First-principles data

Task: estimate the RPBE//rev-vdW-DF2 result for N<sub>2</sub>O* → NO* + N* on Mo(110) already carrying 4.5 × 10¹⁴ N(CH<sub>3</sub>)<sub>2</sub>/cm² (1.12 nm² cell) (remark: the layer rearranges into a higher form than its reference, and a lower one may exist; no saddle, as the path falls straight to the products).
Answer: ΔE from the separately adsorbed products to the top of the proposed path 2.22 eV

Task: estimate the rev-vdW-DF2 result for the reaction SiH4* → SiH3* + H* on Ru(0001) precovered with 1.3 hfac per nm² (1.59 nm² cell, hfac: hexafluoroacetylacetonate) (remark: this method missed its lab check on clean surfaces' barriers; no saddle, as the path falls straight to the products; a reactant or product has no intact minimum).
Answer: ΔE from the separately adsorbed products to the top of the proposed path 0.28 eV and E<sub>max</sub>(proposed path) − E(gas-phase reactant) -2.96 eV

Task: estimate the r2SCAN+rVV10//rev-vdW-DF2 result for O<sub>3</sub>* → O<sub>2</sub>* + O* on Rh(211) already carrying 2.8 × 10¹⁴ CH<sub>2</sub>CHCH<sub>2</sub>/cm² (1.07 nm² cell) (remark: the same calculation in rev-vdW-DF2 missed its lab check on clean surfaces' barriers; the layer rearranges into a higher form than its reference, and a lower one may exist; no saddle, as the path falls straight to the products; the slab's lower magnetic state isn't used; the top lies below the separated reactants or products).
Answer: ΔE from the separately adsorbed products to the top of the proposed path 2.55 eV and E<sub>max</sub>(proposed path) − E(gas-phase reactant) -3.16 eV

Q: What does optB88-vdW//rev-vdW-DF2 give for O<sub>3</sub>* → O<sub>2</sub>* + O* on Ir(111) with 2.5 Me-amd per nm² (1.61 nm² cell, Me-amd: N,N'-dimethylacetamidinate) (remark: the same calculation in rev-vdW-DF2 missed its lab check on clean surfaces' barriers; an adsorbed state may be short-lived; no saddle was found on the path)?
A: The ΔE from the separately adsorbed products to the top of the proposed path is 2.15 eV.

Q: What does r2SCAN+rVV10//rev-vdW-DF2 give for the reaction Si3H8* → SiH3SiH2* + SiH3* on Si-terminated Mo3Si(110) precovered with 5.9 I per nm² (1.35 nm² cell) (remark: the same calculation in rev-vdW-DF2 missed its lab check on clean surfaces' barriers; an adsorbed state may be short-lived; the layer rearranges into a higher form than its reference, and a lower one may exist; no saddle, and the path may rise further)?
A: The ΔE from the separately adsorbed products to the top of the proposed path is 1.23 eV.

Q: What does optB88-vdW//rev-vdW-DF2 give for the SiH<sub>2</sub>Cl–H bond-breaking step SiH<sub>3</sub>Cl* → SiH<sub>2</sub>Cl* + H* on Si-terminated NbSi<sub>2</sub>(10-12) with 7.8 CH<sub>3</sub>O nm⁻² preadsorbed (1.53 nm² cell) (remark: the same calculation in rev-vdW-DF2 missed its lab check on clean surfaces' barriers; the surface itself rearranges; the layer rearranges into a higher form than its reference, and a lower one may exist; the barrier may be far too high, as the top wasn't joined to the reactant; no saddle, as the path falls straight to the products)?
A: The ΔE from the separately adsorbed products to the top of the proposed path is 0.72 eV and the E<sub>max</sub>(proposed path) − E(gas-phase reactant) is 0.63 eV.

Task: estimate the RPBE//rev-vdW-DF2 result for SiH<sub>2</sub>I<sub>2</sub>* scission to SiHI<sub>2</sub>* + H* over Ni-terminated δ-phase Ni<sub>2</sub>Si (100) (lattice axes b < a < c) carrying 5.7 preadsorbed CO per nm² (1.05 nm² cell) (remark: the layer rearranges into a higher form than its reference, and a lower one may exist; no saddle was found on the path).
Answer: ΔE from the separately adsorbed products to the top of the proposed path 0.17 eV, E<sub>max</sub>(proposed path) − E(gas-phase reactant) -0.08 eV and difference in the proposed energy profile's maximum, precovered minus clean surface, with the gas phase as energy zero 1.34 eV